Simulation summary

| compound | symmetry | system | method | remark | result |
|---|---|---|---|---|---|
| B11 TiAg | P4/nmm | - | optB88-vdW | doubtful | mean Fermi velocity 3.480 10⁵ m/s |
| InSn | P4/mmm | - | WC | doubtful | mean Fermi velocity 10.19 10⁵ m/s |
| CaZn2In | P4/mmm | - | PBEsol | doubtful | mean Fermi velocity 7.902 10⁵ m/s |
| Sr2GaAl | R3m | - | optB88-vdW | doubtful | mean Fermi velocity 3.111 10⁵ m/s |
| MoAu<sub>2</sub>Cu | P4mm, #99 | - | PBEsol | doubtful | mean Fermi velocity 4.005 10⁵ m/s |
| RhPtZnCd | Pmmm, #47 | - | r2SCAN+D3(BJ)-ATM | doubtful | mean Fermi velocity 6.913 10⁵ m/s |
| CuSe | Pmmn, #59 | - | rVV10 | doubtful | mean Fermi velocity 4.834 10⁵ m/s |
| Ni<sub>2</sub>AuIn | P4/mmm, #123 | - | r²SCAN | doubtful | mean Fermi velocity 3.911 10⁵ m/s |
| B2 MnPd | - | -1.2% biaxial strain in the (001) plane | rev-vdW-DF2 | not the ground state; doubtful | mean Fermi velocity 4.816 10⁵ m/s |
| IrCu<sub>3</sub> | Pmm2, #25 | - | HSE06 | doubtful | mean Fermi velocity 4.544 10⁵ m/s |
| GeCu | P6<sub>3</sub>/mmc, #194 | - | TM | doubtful | mean Fermi velocity 10.07 10⁵ m/s |
| Sc2RuNi | P4/mmm | at 5 GPa | AM05 | doubtful | mean Fermi velocity 3.901 10⁵ m/s |
| W<sub>2</sub>RuCu | Cmmm, #65 | - | r²SCAN | doubtful | mean Fermi velocity 4.945 10⁵ m/s |
| Zr<sub>2</sub>RuZn | P4/mmm, #123 | - | vdW-DF3-opt1 | doubtful | mean Fermi velocity 3.367 10⁵ m/s |
| Zn<sub>3</sub>Si | Cmmm, #65 | on the lattice of Cu3Si | LDA | doubtful | mean Fermi velocity 13.51 10⁵ m/s |
| PtAu3 | C2/m | +2.4% biaxial strain in the (001) plane | HISS+SOC | - | mean Fermi velocity 9.499 10⁵ m/s; energy relative to the unstrained cell 6.851 meV/atom; mean in-plane stress, positive in tension 2.647 GPa |
| SrMg<sub>2</sub>La | P4/mmm, #123 | - | r²SCAN | doubtful | mean Fermi velocity 2.853 10⁵ m/s |
| PtGa | P6<sub>3</sub>/mmc, #194 | - | TPSS | doubtful | mean Fermi velocity 10.34 10⁵ m/s |
| ZrZn | P4/mmm | - | LDA | doubtful | mean Fermi velocity 3.098 10⁵ m/s |
| Ba<sub>2</sub>CaAl | P4/mmm, #123 | on the lattice of Sr2CaAl | HISS+SOC | doubtful | mean Fermi velocity 3.839 10⁵ m/s |
| ScNb2Zn | P4/mmm | - | LAK | doubtful | mean Fermi velocity 2.637 10⁵ m/s |
| Sr2AuCu | R3m | - | HSE06 | doubtful | mean Fermi velocity 5.534 10⁵ m/s |
| Ir<sub>3</sub>Rh | Pm-3m, #221 | - | LDA | doubtful | mean Fermi velocity 5.833 10⁵ m/s |
| AlPt | Pm-3m, #221 | on the lattice of ScPt | LDA | doubtful | mean Fermi velocity 8.919 10⁵ m/s |